Calculated properties

Q: What does HSE06-D3(BJ)//r2SCAN+rVV10 give for the reaction O-H* + TaCl5 → O-TaCl4* + HCl on amorphous SiO2 film surface with an areal OH density of 4.1/nm² (1.45 nm² cell) (remark: r2SCAN+rVV10 missed its lab check on barriers; a lower path may exist; one patch of a glass that a learned potential made; the saddle may be that of another motion; the slab has a lower form)?
A: The activation barrier from the adsorbed state is 0.78 eV and the transition-state energy relative to the separated reactants is -0.45 eV.

Task: estimate the r2SCAN with semicore states result for an O atom (bonded to 4 In at 2.14 to 2.35 Å) in amorphous In-Ga-O with In:Ga = 3:1 (defect-free, quenched sample 4) (remark: such values missed their lab check; a learned potential made the glass).
Answer: ¹⁷O NMR quadrupolar coupling parameter C_Q 2.90 MHz

Task: estimate the rev-vdW-DF2 result for tmeda adsorbed on Al/Ni-terminated NiAl(110) (tmeda: tetramethylethylenediamine) (remark: this method missed its lab check).
Answer: adsorption energy, with more negative values meaning stronger binding -1.45 eV and ΔEf (vs. CH4(g), NH3(g), H2(g)) 4.30 eV

Task: estimate the transition-state theory on ωB97M(2)//PBE0-D3(BJ) result for the gas-phase reaction BH2(NiPr2) → BH3 + iPrN=CMe2 (remark: not checked against measurements; the saddle lies below the separated products).
Answer: log10(k∞/s⁻¹) at 200 °C -7.7, log10(k∞/s⁻¹) at 300 °C -3.9 and log10(k∞/s⁻¹) at 400 °C -1.3

Task: estimate the DD-PBE0 on HSE06 geometries result for Si on Ga's site next to interstitial O in InGaZnO4 [P2/m] (Ga and Zn ordered in rows, charge 0, spin 1/2, about C1 symmetry, nucleus: In with 6 O at 2.14 to 2.26 Å, 3.59 Å from the atom with the most spin) (remark: this charge is never the stable one; the sign means little, as η is near 1).
Answer: CQ(¹¹⁵In) -174 MHz

Q: What does RPBE ΔSCF on r2SCAN+rVV10 geometries give for a C atom (bonded to H and 2 C; one of 2 alike) of intact adsorbed PhSH on clean Ru(0001) surface (coverage 0.99 per nm²) (remark: not checked against measurements; at best metastable, as a reacted form is lower)?
A: The core-level C 1s binding-energy shift (relative to C bonded to H and 2 C in gaseous PhSH, 1.39 and 1.39 Å from its heavy neighbours, after adding the adsorbate-free surface's work function) is -0.62 eV.

Q: What does PBEsol at r2SCAN's lattice give for a C interstitial paired with substitutional Ge in silicon-I (charge +1, Cs symmetry, local vibrational mode: the highest of 2)?
A: The harmonic frequency calculated in the 64-atom host supercell with one k-point is 839 cm-1.

Q: What does vdW-DF2 give for CF2 adsorbate on the clean (110) surface of molybdenum (coverage 0.89 per nm², intact) (remark: at best metastable, as a reacted form is lower in r2SCAN+rVV10)?
A: The shortest adsorbate–surface C–Mo distance is 2.10 Å.

Task: estimate the r2SCAN ΔSCF on r2SCAN+rVV10 geometries result for a Br atom (in Br2Hf; bonded to Hf, and to Hf of the surface; accepting an H bond from O) of the adsorbed product of the step O-H* + O-HfBr3* → (O)2HfBr2* + HBr (earlier: HfBr4 binds at O-H and loses Br as HBr) on hydroxyl-covered monoclinic HfO2(-111) with OH densities of 2.3 nm⁻² (terminal) and 2.3 nm⁻² (bridging) (coverage 0.76 per nm²) (remark: not checked against measurements; the product may have lower forms).
Answer: Br 3d5/2 BE shift (reference: Br attached to Hf in HfBr4 vapor) -2.43 eV, Br 3d5/2 initial-state shift vs. Hf-bound Br in HfBr4(g) -1.35 eV and screening term in ΔEB(Br 3d5/2) relative to Hf-bound Br in HfBr4(g) -1.08 eV

Q: What does HSE06 hybrid DFT give for Ta at the Si position in sinoite (disilicon dinitride oxide) (remark: spin-orbit coupling matters here, and is left out; less sure for a partly filled d or f shell; the host's gap may be too narrow; this method missed its lab check)?
A: The E(0/+) - E_VBM is 3.76 eV, the E_CBM - E(0/+) is 2.83 eV, the E(2-/0) - E_VBM is 5.12 eV and the E_CBM - E(2-/0) is 1.47 eV.

Task: estimate the rev-vdW-DF2//r2SCAN+rVV10 result for the reaction N (adatom) + As (top layer) → N (top layer) + As (adatom) (an adatom's exchange into the top layer) on clean InAs(110) surface (1.57 nm² cell) (remark: not checked against measurements).
Answer: reaction energy (negative = exothermic) 0.24 eV and reaction energy to the product at the most stable site found -0.10 eV

Q: What does r2SCAN+rVV10//rev-vdW-DF2 give for the reaction CoCp2* → Co(Cp)* + (Cp)* on Co(0001) (remark: the same calculation in rev-vdW-DF2 missed its lab check; its magnetic state may differ from rev-vdW-DF2's; it probably has a faster way to split; the saddle is mainly another motion than the bond's breaking)?
A: The barrier height from the adsorbed reactant to the transition state is 0.91 eV and the apparent activation energy relative to the gas-phase reactant is -0.42 eV.

Task: estimate the scalar-relativistic MP2 result for the isolated neutral Kr–Tc diatomic system (lowest electronic state found, relative to the separate atoms) (remark: not checked against measurements).
Answer: interatomic potential at 1 Å 192.0 eV, interatomic potential at 1.1 Å 123.6 eV, interatomic potential at 1.2 Å 80.59 eV, interatomic potential at 1.3 Å 53.30 eV, interatomic potential at 1.4 Å 35.57 eV and interatomic potential at 1.5 Å 23.75 eV

Task: estimate the transition-state theory on rev-vdW-DF2//r2SCAN+rVV10 result for the reaction [CH3O]* + Hf(NMe2)4 → NMe2* + [CH3O]Hf(NMe2)3 (Hf(NMe2)4 = tetrakis(dimethylamido)hafnium) at a full inhibitor layer of trimethoxy(propyl)silane (bound by Si(nPr)(OMe)3 → SiC5H13O2* + CH3O*; 1.3 per nm²) on bare C54-TiSi2(001) (1.57 nm² cell, gas at 10 Pa) (remark: not checked against measurements; a higher saddle may lie on the way; an unconfirmed saddle; the separated products may be too high; the slab has a lower form; with estimated vibrations).
Answer: common logarithm of the net per-site reaction rate in s⁻¹ at 150 °C, competition from other reactions ignored -14.6, common logarithm of the net per-site reaction rate in s⁻¹ at 250 °C, competition from other reactions ignored -13.2 and common logarithm of the net per-site reaction rate in s⁻¹ at 350 °C, competition from other reactions ignored -12.2

Task: estimate the DFT (PBEsol) result for the band of the O-H stretch of weakly hydrogen-bonded OH bonded to two Al (2 modes per cell) at the reacting site after the step O-H* + O-MoF5* → (O)2MoF4* + HF (earlier: MoF6 binds at O-H and loses F as HF) on hydroxyl-covered (0001) face of alpha-Al2O3 with 15.3 bridged OH groups/nm² (1.4 nm² cell) (remark: such values missed their lab check in r2SCAN+rVV10; the product may have lower forms).
Answer: harmonic freq. (intensity-weighted avg.) 3680 cm-1

Q: What does HISS give for a N vacancy paired with Ge at the Si position in beta-silicon nitride (on the N site with 3 Si neighbours at a mean 1.74 Å, net spin 0 μB at charge -1 and 1 μB at charge -2, in a metastable form at charge -1) (remark: such values missed their lab check)?
A: The spectral width of the emission at T = 0 K (h⁺ capture, initial q = -2) is 0.60 eV.